Zn2VSe2S2 (P-4), 2 + 2 superlattice | optPBE-vdW | optical reflectivity at a wavelength of 589 nm 31.12 % | index of refraction n for 589 nm light 3.404 | optical constant k at λ = 589 nm 0.611 | index of refraction n for 193 nm light 2.094 | optical constant k at λ = 193 nm 1.388
indium(III) nitride (P4_2/mnm, no. 136) | PBEsol | optical reflectivity at a wavelength of 589 nm 21.31 % | index of refraction n for 589 nm light 2.583 | optical constant k at λ = 589 nm 0.540 | index of refraction n for 193 nm light 2.023 | optical constant k at λ = 193 nm 1.184; vs expt.: InN (P63mc): refractive index 2.93 (at 820 nm, carrier density above 1e20 cm-3)
LaCePt8 (P4/nmm), 2 + 2 superlattice | r2SCAN | optical reflectivity at a wavelength of 589 nm 59.02 % | index of refraction n for 589 nm light 3.621 | optical constant k at λ = 589 nm 3.741 | index of refraction n for 193 nm light 1.307 | optical constant k at λ = 193 nm 2.075
Zr4MnFeZn2 (P4/mmm), 1 + 1 superlattice | LDA | optical reflectivity at a wavelength of 589 nm 55.93 % | index of refraction n for 589 nm light 3.552 | optical constant k at λ = 589 nm 3.394 | index of refraction n for 193 nm light 1.110 | optical constant k at λ = 193 nm 2.285
ordered Zr1.5Ti1.5Sn (P-3m1, no. 164), m/n superlattice, m = 2, n = 2 | PBEsol | optical reflectivity at a wavelength of 589 nm 53.71 % | index of refraction n for 589 nm light 3.042 | optical constant k at λ = 589 nm 3.154 | index of refraction n for 193 nm light 1.462 | optical constant k at λ = 193 nm 2.509
CoTa2 (I4/mcm, no. 140) | LAK | optical reflectivity at a wavelength of 589 nm 54.86 % | index of refraction n for 589 nm light 3.576 | optical constant k at λ = 589 nm 3.278 | index of refraction n for 193 nm light 1.708 | optical constant k at λ = 193 nm 2.535
ordered Hg0.75Zn0.25Se0.25S0.25Te0.5 (P3m1, no. 156), m/n superlattice, m = 2, n = 2 | PBEsol | optical reflectivity at a wavelength of 589 nm 33.07 % | index of refraction n for 589 nm light 3.495 | optical constant k at λ = 589 nm 0.826 | index of refraction n for 193 nm light 1.625 | optical constant k at λ = 193 nm 2.015
orthorhombic NiGe (Pnma) | optB86b-vdW | optical reflectivity at a wavelength of 589 nm 56.99 % | index of refraction n for 589 nm light 3.228 | optical constant k at λ = 589 nm 3.485 | index of refraction n for 193 nm light 1.095 | optical constant k at λ = 193 nm 2.436
IrGe (P6_3/mmc, no. 194) | r2SCAN | optical reflectivity at a wavelength of 589 nm 65.54 % | index of refraction n for 589 nm light 2.130 | optical constant k at λ = 589 nm 3.864 | index of refraction n for 193 nm light 2.335 | optical constant k at λ = 193 nm 2.712
TlZn2Ta (P4/mmm, no. 123) | r2SCAN | optical reflectivity at a wavelength of 589 nm 50.69 % | index of refraction n for 589 nm light 4.174 | optical constant k at λ = 589 nm 2.662 | index of refraction n for 193 nm light 1.415 | optical constant k at λ = 193 nm 3.076
cubic KTO | PBEsol | optical reflectivity at a wavelength of 589 nm 19.50 % | index of refraction n for 589 nm light 2.582 | optical constant k at λ = 589 nm 0.000; vs expt.: refractive index 2.24 (cubic perovskite, single crystal, paraelectric phase)
ordered GeSe0.5Te0.5 (Pm, no. 6) | r2SCAN+rVV10 | optical reflectivity at a wavelength of 589 nm 44.78 % | index of refraction n for 589 nm light 4.552 | optical constant k at λ = 589 nm 1.466 | index of refraction n for 193 nm light 0.941 | optical constant k at λ = 193 nm 2.177
Ti2CdC (R-3m, no. 166) | r2SCAN | optical reflectivity at a wavelength of 589 nm 49.86 % | index of refraction n for 589 nm light 2.913 | optical constant k at λ = 589 nm 2.816 | index of refraction n for 193 nm light 1.325 | optical constant k at λ = 193 nm 2.287
CoRuMo (P6_3/mmc, no. 194) | r2SCAN-L | optical reflectivity at a wavelength of 589 nm 68.57 % | index of refraction n for 589 nm light 5.154 | optical constant k at λ = 589 nm 5.266 | index of refraction n for 193 nm light 0.874 | optical constant k at λ = 193 nm 2.664
SnGaHf4 (P4/mcc, no. 124), m/n superlattice, m = 1, n = 1 | MS-B86bl | optical reflectivity at a wavelength of 589 nm 44.43 % | index of refraction n for 589 nm light 3.586 | optical constant k at λ = 589 nm 2.187 | optical constant k at λ = 193 nm 2.781
ordered Mg0.5Cd0.5Te (P4/mmm, no. 123), m/n superlattice, m = 1, n = 1 | r2SCAN | optical reflectivity at a wavelength of 589 nm 33.71 % | index of refraction n for 589 nm light 3.734 | optical constant k at λ = 589 nm 0.350 | index of refraction n for 193 nm light 1.655